DFT results

1. rhombohedral Hf3Sc2C4P (No. 160): MACE-MPA-0 (machine-learned potential) average volume per atom 13.7 A^3/atom
2. monoclinic Ga4FeAgSe8 (No. 5): DFT (PBE) average volume per atom 25.2 A^3/atom
3. orthorhombic TaBiSr2O6 (No. 25): DFT (PBE) calculated energy band gap 1.82 eV
4. MoCoAl10 (R-3), -0.5% uniaxial strain along [1-100]: DFT-LDA average volume per atom 14.5 A^3/atom
5. cubic W4ZrHf (No. 216): r2SCAN meta-GGA (remark: doubtful: it includes the strain energy of another functional's geometry) ΔEf -0.16 eV per atom
6. orthorhombic Cr2Co2Ba4O9 (No. 42): PBE+U calculated lowest unoccupied minus highest occupied band energy on the Brillouin-zone sampling grid (can exceed the band gap, 0 if smaller than 0.1 eV) 2.12 eV
7. monoclinic In4PAs3 (No. 8): PET-MAD-S 1.6 (machine-learned potential) average volume per atom 27.7 A^3/atom
8. NbFeB (Fmmm): DFT (PBE) N(E) within ~0.4 eV of EF 0.731 states/eV per atom, maximum local spin moment 1.784 Bohr magnetons
9. hexagonal ZnLiC12 (No. 191): DFT (PBEsol) calculated energy band gap 0.00 eV
10. LaPb2TaO6 (C2/m): DFT (PBE) calculated energy band gap 1.87 eV
11. monoclinic NbTaSc2O8 (No. 3), +2.4% strain along [100], no Poisson relaxation: DFT (PBEsol) strain energy per atom 5.283 meV per atom, stress along the uniaxial loading direction (positive for tension) 6.556 GPa
12. TiBiO3 (R-3): SevenNet-0+D3(BJ) (machine-learned potential) (remark: doubtful: it relaxed to a cell whose proportions differ from the given one's by over 8%) ΔEf -2.15 eV per atom
13. rhombohedral WTiSr2BaO8 (No. 160): PET-OMAD-S (machine-learned potential) minimum optical phonon frequency ω_min at the Γ point (imaginary modes negative) -72.97 cm^-1
14. orthorhombic InPO4 (No. 62), uniaxial strain ∥ [010]: +1.2%: PBE0@PBE calculated min. direct gap 5.731 eV
15. orthorhombic MoTa2Si6 (No. 21): optB88-vdW N(E) within ~0.2 eV of EF 0.308 states/eV per atom
16. tetragonal Al3RhIr2 (No. 123): PET-OMat-S (machine-learned potential) ΔEf -1.00 eV per atom